Pm-3m FeCo(110) on Fm-3m SrF2(110) by r²SCAN+rVV10 (remark: this method failed a lab check: work of separation) → work of separation 0.718 J/m²
CdO(100)/SnO2(110) interface by r²SCAN+rVV10 → work of separation 1.57 J/m², shortest distance across 2.08 Å, interface dipole -3.14 eV
ScSe(100)/K2S(110) interface, fit 2 by r²SCAN+rVV10 (remark: this method failed a lab check: work of separation) → work of separation 0.434 J/m²
P63/mmc Ti(0001) on F-43m BAs(111)B by r²SCAN+rVV10 (remark: this method failed a lab check: work of separation) → work of separation 3.94 J/m²
ZnO(11-20)/BiGaO3(001) interface by r²SCAN+rVV10 → work of separation 1.52 J/m², shortest distance across 1.92 Å, interface dipole -0.391 eV
hexagonal Co(0001)/V6C5(0001) interface by r²SCAN+rVV10 → work of separation 5.03 J/m², shortest distance across 1.90 Å, contact potential -0.576 eV
Al(110)/LaFeO3(100) interface by r²SCAN+rVV10 (remark: this method failed a lab check: work of separation) → work of separation 1.89 J/m²
KZnF3(110)/ZnCr2O4(110) interface, fit 2 by r²SCAN+rVV10 → work of separation 2.10 J/m², shortest distance across 1.90 Å, interface dipole -0.641 eV
SiB3(110)/perovskite CaSnO3(010) interface by r²SCAN+rVV10 → work of separation 3.10 J/m², shortest distance across 1.42 Å, interface dipole 0.0127 eV
F-43m NbFeSb(110) on P-3m1 La2O2Se(01-11) by r²SCAN+rVV10 → work of separation 1.28 J/m², shortest distance across 1.97 Å, interface dipole 0.837 eV
Ni(111)/CdF2(111) interface by r²SCAN+rVV10 (remark: this method failed a lab check: work of separation) → work of separation 1.01 J/m²
MgI2(0001)/hexagonal MoTe2(0001) interface by r²SCAN+rVV10 → work of separation 0.222 J/m², shortest distance across 3.99 Å, interface dipole -0.135 eV
HgF2(110)/SnF4(001) interface, fit 2 by r²SCAN+rVV10 → work of separation 0.167 J/m², shortest distance across 2.68 Å, interface dipole -0.0270 eV
Fm-3m MgO(100) on F-43m AlAs(110) by r²SCAN+rVV10 → work of separation 0.527 J/m², shortest distance across 1.88 Å, interface dipole -2.23 eV
hexagonal Si3N4(0001)/Mg2Ge(111) interface by r²SCAN+rVV10 → work of separation 2.56 J/m², shortest distance across 2.16 Å, interface dipole 1.69 eV
Ba2SnO4(001)/CaO2(001) interface by r²SCAN+rVV10 → work of separation 0.540 J/m², shortest distance across 2.20 Å, interface dipole -0.541 eV
MoSe2(0001)/BeS(111)B interface by r²SCAN+rVV10 → work of separation 0.500 J/m², shortest distance across 2.30 Å, interface dipole -0.832 eV
SrTiO3(100)/BaSrTi2O6(110) [perovskite (100)] interface by r²SCAN+rVV10 → work of separation 2.92 J/m², shortest distance across 1.93 Å, interface dipole -2.72 eV
Au(100)/MgSb2O6(100) interface by r²SCAN+rVV10 (remark: this method failed a lab check: work of separation) → work of separation 0.830 J/m²
cubic ZnS(100)/Bi2TeO5(100) interface by r²SCAN+rVV10 → work of separation 0.635 J/m², shortest distance across 2.01 Å, interface dipole 1.16 eV
tetragonal BaTiO3(100)/KNbO3(100) interface by r²SCAN+rVV10 → work of separation 1.14 J/m², shortest distance across 2.00 Å, interface dipole 2.62 eV
RuO2(100)/NbIr3(110) interface by r²SCAN+rVV10 → work of separation 3.30 J/m², shortest distance across 1.94 Å, contact potential 1.84 eV
PbF2(111)/Sb2Te2Se(0001) interface, fit 2 by r²SCAN+rVV10 → work of separation 0.261 J/m², shortest distance across 3.22 Å, interface dipole 0.174 eV
ScSe(100)/Co2MnSi(110) interface by r²SCAN+rVV10 → work of separation 2.05 J/m², shortest distance across 2.43 Å, contact potential -1.60 eV
Pt(100)/YInO3(10-10) interface by r²SCAN+rVV10 (remark: this method failed a lab check: work of separation) → work of separation 1.80 J/m²
LiCl(100)/MgTe(11-20) interface by r²SCAN+rVV10 → work of separation 0.181 J/m², shortest distance across 2.47 Å, interface dipole -1.73 eV
ZnTe(110)/GeS(001) interface, fit 2 by r²SCAN+rVV10 → work of separation 0.239 J/m², shortest distance across 2.50 Å, interface dipole 0.0726 eV
AlInP2(100) [zincblende (110)]/ScAlO3(100) interface by r²SCAN+rVV10 → work of separation 1.32 J/m², shortest distance across 1.75 Å, interface dipole 0.683 eV
Fm-3m Ar(111) on P63/mmc BN(0001) by r²SCAN+rVV10 → work of separation 0.158 J/m², shortest distance across 3.44 Å, interface dipole -0.0122 eV
Pnma P2O5(100) on Fm-3m HfO2(110) by r²SCAN+rVV10 → work of separation 0.468 J/m², shortest distance across 2.28 Å, interface dipole -0.955 eV
Rh(110)/HoMg(110) interface by r²SCAN+rVV10 → work of separation 4.61 J/m², shortest distance across 2.63 Å, contact potential 0.758 eV
NaHoS2(10-14)/AlP(110) interface by r²SCAN+rVV10 → work of separation 0.850 J/m², shortest distance across 2.42 Å, interface dipole -1.95 eV